First-principles data

When Mn6GeSi (P4/mmm) is calculated with DFT-r2SCAN, the states at the Fermi level per eV per atom of its element (Mn 3d) is 0.52, the states at the Fermi level per eV per atom of its element (Ge 4s) is 0.015, the states at the Fermi level per eV per atom of its element (Ge 4p) is 0.16 and the states at the Fermi level per eV per atom of its element (Si 3p) is 0.17.

We ran DFT-r2SCAN on NbCuZn (I4mm) and found that its states at the Fermi level per eV per atom of its element (Nb 4d) is 0.99, its states at the Fermi level per eV per atom of its element (Cu 3d) is 0.13 and its states at the Fermi level per eV per atom of its element (Zn 3d) is 0.018.

When NbRhPdCu (I4̄m2) is calculated with DFT-r2SCAN, the states at the Fermi level per eV per atom of its element (Nb 4d) is 0.74, the states at the Fermi level per eV per atom of its element (Rh 4d) is 0.37, the states at the Fermi level per eV per atom of its element (Pd 4d) is 0.19 and the states at the Fermi level per eV per atom of its element (Cu 3d) is 0.13.

When Pt₂Au₇ (P6̄2m) is calculated with DFT-r2SCAN, the states at the Fermi level per eV per atom of its element (Pt 5d) is 0.55 and the states at the Fermi level per eV per atom of its element (Au 5d) is 0.11.

We ran DFT-r2SCAN on LaY₂Co₉ (R3̄m) and found that its states at the Fermi level per eV per atom of its element (La 5d) is 0.41, its states at the Fermi level per eV per atom of its element (La 4f) is 0.13, its states at the Fermi level per eV per atom of its element (Y 4d) is 0.42 and its states at the Fermi level per eV per atom of its element (Co 3d) is 0.84.

When CaAu₂Sb (Pmmm) is calculated with DFT-r2SCAN, the states at the Fermi level per eV per atom of its element (Ca 3d) is 0.15, the states at the Fermi level per eV per atom of its element (Au 5d) is 0.047, the states at the Fermi level per eV per atom of its element (Sb 5s) is 0.028 and the states at the Fermi level per eV per atom of its element (Sb 5p) is 0.35.

We ran DFT-r2SCAN on MgRhSn (P-62m) and found that its states at the Fermi level per eV per atom of its element (Rh 4d) is 0.52, its states at the Fermi level per eV per atom of its element (Sn 5s) is 0.066 and its states at the Fermi level per eV per atom of its element (Sn 5p) is 0.44.

When LaRhPdSn₂ (P4/nmm) is calculated with DFT-r2SCAN, the states at the Fermi level per eV per atom of its element (La 5d) is 0.75, the states at the Fermi level per eV per atom of its element (La 4f) is 0.074, the states at the Fermi level per eV per atom of its element (Rh 4d) is 0.55, the states at the Fermi level per eV per atom of its element (Pd 4d) is 0.18, the states at the Fermi level per eV per atom of its element (Sn 5s) is 0.040 and the states at the Fermi level per eV per atom of its element (Sn 5p) is 0.33.